Calculated properties

At the PBE0-D3(BJ)//ωB97X-D3(BJ) level, Cl-atom loss on electron ionization of gaseous AsFCl$_2$ (products: AsFCl⁺ + Cl + 2 e⁻) (remark: not checked against measurements) shows a thermochemical threshold energy at 0 K of 12.18 eV.
According to HISS, interstitial O atom in the vicinity of the a-Al$_2$O$_3$/a-InGaZn$_4$O$_7$ interface (5.4 Å deep in the amorphous Al$_2$O$_3$ measured from interface #2, number of bonds: 1 to O for charge +2 e, 4 to Al for charge -2 e) (remark: one site in one model; a metastable level in HSE06; the defect moves or rebonds away from this site; the same calculation in HSE06 missed its lab check) has a transition level above valence band of amorphous InGaZn4O7 (+1/0) of 1.18 eV.
At the DFT (r2SCAN) level, an O atom (bonded to 1 Ga and 2 Zn; to 1 Ga and 3 Zn without the defect; 2.71 Å from the defect) at an O vacancy (charge 0; the missing O was bonded to 1 In, 1 Ga and 1 Zn; nearest metals In at 1.6 Å, Ga at 1.7 Å, Zn at 2.2 Å, Zn at 3.0 Å and Ga at 3.6 Å) in InGaZnO$_4$ in the amorphous state (remark: not checked against measurements; a learned potential made the glass; with the core hole its sign may differ) shows an initial-state O 1s binding-energy shift (relative to its element's mean in the defect-free film) of 0.40 eV and an initial-state O 1s binding-energy shift (relative to the same atom without the defect) of 0.13 eV.
At the r2SCAN with semicore states level, a Ga atom (bonded to 4 O at 1.84 to 2.00 Å) in amorphous In-Ga-Zn oxide (In:Ga:Zn = 3:1:1) (defect-free, quenched sample 4) (remark: such values missed their lab check; a learned potential made the glass) shows a quadrupole coupling C_Q of ⁷¹Ga of 26.6 MHz.
According to r2SCAN-D4//ωB97X-D3(BJ), the gas-phase dissociative ionization e⁻ + Ru(EtCp)Me(CO)2 → Ru(EtCp)(CO)2⁺ (rearranged) + CH3 + 2 e⁻ (remark: not checked against measurements) has a thermochemical threshold energy at 0 K of 8.94 eV.
According to transition-state theory on ωB97M-V//r2SCAN+rVV10 with a CCSD(T) cluster correction, the reaction AsH3(g) + H* → AsH2* + H2(g) (exchange with a surface group; the two bonds swap partners) at a surface Ge atom on H-covered Ge(110) (1.36 nm² cell) (remark: not checked against measurements) has a log10 of the rate of crossing the barrier in s⁻¹ (from the gas at 1 Torr, per free site, 300 °C) of -15.4, a log10 of the rate of crossing the barrier in s⁻¹ (from the gas at 1 Torr, per free site, 400 °C) of -12.6, a log10 of the rate of crossing the barrier in s⁻¹ (from the gas at 1 Torr, per free site, 500 °C) of -10.6 and a log10 of the rate constant of crossing the barrier in s⁻¹ (from the adsorbed state, 300 °C) of -7.4.
At the optB88-vdW//rev-vdW-DF2 level, the reaction CNH* → NH* + C* on Sc/Si-terminated ScSi(010) (axes c < a < b) (remark: not checked against measurements; the program warned about an electronic state) shows a reaction energy (each species adsorbed separately) of 0.37 eV.
According to hybrid DFT (HSE06), interstitial K ($\mathrm{K_{i}}$) diffusion in m-hafnium(IV) oxide (path: the lowest for long-range travel along one line, charge +1) (remark: not checked against measurements) has a migration barrier of 2.24 eV.
At the G₀W₀@r2SCAN + r2SCAN relaxation energies level, As on O's site in Si2ON2 (space group Cmc21) (remark: an unsure finite-size correction; the host's gap may be too narrow; not converged with the cell's size; not checked against measurements) shows a transition level above valence band (+3/+2) of 0.94 eV and a transition level above valence band (+2/+1) of 1.05 eV.
At the rev-vdW-DF2 level, O in place of one Ir atom 3.5 Å below the Si-terminated IrSi(011) surface (axes b < a < c, O relaxes off the site) shows a height of O above the clean surface's top atoms of -3.82 Å, a displacement of O from the lattice site of 1.16 Å, a distance from O to the nearest Si of 1.77 Å, a distance from O to the nearest Ir of 2.16 Å, a Bader charge of O of -1.49 e and a largest displacement of a host atom of 0.24 Å.
According to r2SCAN+rVV10, polar orthorhombic (Pca21) Hf0.5Zr0.5O2 with Mg on 3.12% of the cation sites and compensating vacancies on 1.56% of the O sites ((111) film at -1% biaxial strain, one quasi-random Zr16Hf15MgO63 cell, uniform polarization reversal through the tetragonal structure) (remark: not checked against measurements) has a switching barrier of 51.3 meV per formula unit, an energy of the reversed state relative to the start, with the dopants left in place of 12.4 meV per formula unit, a spontaneous polarization (half the charge switched along c) of 51.3 μC/cm² and a spontaneous polarization (normal to the film) of 30.2 μC/cm².
According to transition-state theory on r2SCAN+rVV10, the reaction [C2H5S]* + Hf(NMe2)4 → NMe2* + [C2H5S]Hf(NMe2)3 (Hf(NMe2)4 = tetrakis(dimethylamido)hafnium) at a full inhibitor layer of diethyl sulfide (bound by Et2S → C2H5S* + C2H5*; 2.5 per nm²), less one molecule per cell, on bare Ru(0001) surface (cell footprint 1.57 nm², gas pressure set to 10 Pa) (remark: not checked against measurements; no saddle was found; the products lie above the transition state; with estimated vibrations) has a log10 of the net rate per site in s⁻¹, ignoring competing reactions (150 °C) of -12.4, a log10 of the net rate per site in s⁻¹, ignoring competing reactions (250 °C) of -9.5 and a log10 of the net rate per site in s⁻¹, ignoring competing reactions (350 °C) of -7.5.